First-principles data

* Pt8Pd, (110) film, about 12 Å thick ({100} on the underlying cubic axes), with Ni for the outermost Pt: PBEsol mean NN distance 2.591 angstrom, vertical distance between the top and bottom atoms 9.111 angstrom, distance from a substituent to the closest unsubstituted atom of the slab 2.498 angstrom
* CsGaSe2 (space group C2/c): r2SCAN atomic volume 35.0 Å³ per atom
* WMoSi2C4 (space group P3m1), (11-20) surface, 7.7 Å film: MACE-MPA-0 (machine-learned potential) surface formation energy 2.25 J m-2
* MnCr2GeSe6 (space group R3), neutral Se vacancy (site 2 of 2), 30-atom cell: PBEsol average DOS within approximately ±0.4 eV of the Fermi level 0.460 states/eV per atom, spin polarization near EF 32.76 %, total magnetic moment per cell 29 μB, largest on-site spin moment 3.586 μB
* rock-salt zirconium nitride (space group Fm3̄m), (110) slab, 9.7 Å film: PBEsol average DOS within approximately ±0.2 eV of the Fermi level 0.362 states/eV per atom
* BaIrGa₂ (space group P6₃/mmc): HSE06 calculated band gap Eg 0.00 eV
* gallium(III) telluride (Ga₂Te₃) (space group I4₁md): PBE0 calculated width of the largest electronic gap close to EF 2.414 eV, calculated HOMO-LUMO energy gap ΔEHL 2.414 eV [lab value: Ga2Te3 (F-43m): band gap = 1.1 eV (298 K)]
* SbTeSe (space group P1̄): PBEsol (remark: doubtful: the k-mesh, or the interpolation on it, may be too coarse) atomic volume 28.8 Å³ per atom
* Cs₂PdCuCl₆ (space group I4/mmm), S substituting for Cl (S_Cl) (next to 1 Cu), 1 in 24: PBEsol average DOS within approximately ±0.4 eV of the Fermi level 0.318 states/eV per atom
* Y3RhIn2Al3 (space group P-62m), (10-10) surface, 18.5 Å film: PET-MAD-S 1.6 (machine-learned potential) surface formation energy 1.25 J m-2
* RbBe2F5 (space group C2), neutral H interstitial, 32-atom cell: HISS calculated width of the largest electronic gap close to EF 7.109 eV, calculated HOMO-LUMO energy gap ΔEHL 7.109 eV, total magnetic moment per cell 1 μB, largest on-site spin moment 0.829 μB
* Zr₂Nb (space group P4/nmm), (100) slab, 8.3 Å film: r2SCAN surface formation energy 1.83 J m-2
* La₂Pd₄AgSb₃ (space group P4̄m2), neutral Sb vacancy (V_Sb) (5-fold site), 30-atom cell: HSE06 average DOS within approximately ±0.4 eV of the Fermi level 0.347 states/eV per atom
* Y3NiIn2Ga3 (space group P-62m), (10-10) surface, 12.3 Å film: HSE06 workfunction 3.55 eV
* Pb₄S₃Te (space group Pm), neutral Te-on-S antisite (Te_S) (site 1 of 3), 32-atom cell, from the pure elements: rVV10 formation energy E_f 0.58 eV
* Mn₂PtNi₉ (space group P3̄m1), (0001) slab, 6.1 Å film: PBEsol magnetization M 1.12 Bohr magnetons per atom
* Pd₄Ag₃, (101) film, about 8 Å thick ({771} on the underlying cubic axes): PBEsol average DOS within approximately ±0.2 eV of the Fermi level 0.941 states/eV per atom
* AgAuPdSn (space group F4̄3m), (110) slab, 4.6 Å film: BEEF-vdW calculated band gap Eg 0.00 eV
* Rb₃NiO₂, (100) film, about 9 Å thick: PBEsol length of lattice vector a 6.229 angstrom, lattice constant b 7.251 angstrom, mean NN distance 2.177 angstrom, vertical distance between the top and bottom atoms 7.244 angstrom
* Ga₂Al₃N₄P (space group R3m), neutral Al vacancy (V_Al) (site 2 of 3), 30-atom cell: mBEEF average DOS within approximately ±0.4 eV of the Fermi level 0.062 states/eV per atom
* Cu₂ZnIn₂S₅ (space group Cm): MACE-MPA-0 (machine-learned potential) atomic volume 21.6 Å³ per atom
* InGa₅Al₂P₈ (space group Pm), neutral Al-on-Ga antisite (Al_Ga) (site 1 of 5), 32-atom cell, from the pure elements: LDA (remark: doubtful: it includes the strain energy of another functional's geometry) formation energy E_f -0.47 eV
* Ca₂Zn₃Ga₄Si (space group P4̄m2): r2SCAN length of lattice vector a 4.110 angstrom, lattice constant c 11.00 angstrom
* Au₂Sb (space group P6₃/mmc), (0001) slab, 4.3 Å film: rVV10 (remark: doubtful: it includes the strain energy of another functional's geometry) surface formation energy 1.16 J m-2